Simulation summary

Task: estimate the ωB97X-D3(BJ) result for the pre-reactive complex for the protonolysis reaction W(NH2)Cl5 + NH3 → W(NH2)2Cl4 + HCl in the gas phase (singlet state).
Answer: H-Cl distance (bond that the reaction forms) 2.26 Å and H-Cl Mayer bond order (bond that the reaction forms) 0.06

Task: estimate the ωB97X-D3(BJ) result for the pre-reactive complex for the protonolysis reaction WO(NH2)2Cl2 + NH3 → WO(NH2)3Cl + HCl in the gas phase (singlet state).
Answer: H-Cl distance (bond that the reaction forms) 2.71 Å and H-Cl Mayer bond order (bond that the reaction forms) 0.00

Task: estimate the ωB97X-D3(BJ) result for the pre-reactive complex for the protonolysis reaction Al(CH3)2Cl + PH3 → Al(CH3)2(PH2) + HCl in the gas phase (singlet state).
Answer: H-Cl distance (bond that the reaction forms) 3.59 Å and H-Cl Mayer bond order (bond that the reaction forms) 0.00

Q: What does ωB97X-D3(BJ) give for the gas-phase protolysis WCl4I + HI → WCl3I2 + HCl?
A: The H-Cl distance (new bond in the second product) is 1.28 Å and the H-Cl Mayer bond order (new bond in the second product) is 0.99.

Q: What does ωB97X-D3(BJ) give for the transition state of the gas-phase protolysis MoO2Cl2 + HBr → MoO2BrCl + HCl (singlet path)?
A: The H-Cl distance (forming bond) is 1.62 Å and the H-Cl Mayer bond order (forming bond) is 0.37.

Task: estimate the ωB97X-D3(BJ) result for the transition state for the gas-phase protolysis reaction GeClF3 + HF → GeF4 + HCl (singlet reaction channel).
Answer: H-Cl distance (forming bond) 1.56 Å and H-Cl Mayer bond order (forming bond) 0.49

Q: What does ωB97X-D3(BJ) give for the reactant complex of the gas-phase protolysis Ta(CH3)3Cl2 + N2H4 → Ta(NH2NH)(CH3)3Cl + HCl (singlet)?
A: The H-Cl distance (bond that the reaction forms) is 2.65 Å and the H-Cl Mayer bond order (bond that the reaction forms) is 0.02.

Task: estimate the ωB97X-D3(BJ) result for the entrance-channel complex of the protolysis NbCl5(g) + CH3C(O)OH(g) → Nb(CH3C(O)O)Cl4(g) + HCl(g) (singlet state).
Answer: H-Cl distance (bond that the reaction forms) 2.09 Å and H-Cl Mayer bond order (bond that the reaction forms) 0.14

Q: What does ωB97X-D3(BJ) give for the transition state for the gas-phase protolysis reaction HfCl3F + HF → HfCl2F2 + HCl (singlet reaction channel)?
A: The H-Cl distance (forming bond) is 1.51 Å and the H-Cl Mayer bond order (forming bond) is 0.55.

Q: What does ωB97X-D3(BJ) give for the transition state of the gas-phase protolysis WOCl3F + HF → WOCl2F2 + HCl (singlet path)?
A: The H-Cl distance (forming bond) is 1.60 Å and the H-Cl Mayer bond order (forming bond) is 0.45.

Q: What does ωB97X-D3(BJ) give for the reactant complex of the gas-phase protolysis Co(tmeda)Cl2 + (CH3)2NNH2 → Co(CH3N(CH3)NH)(tmeda)Cl + HCl (quartet; tmeda: tetramethylethylenediamine)?
A: The H-Cl distance (bond that the reaction forms) is 2.33 Å and the H-Cl Mayer bond order (bond that the reaction forms) is 0.09.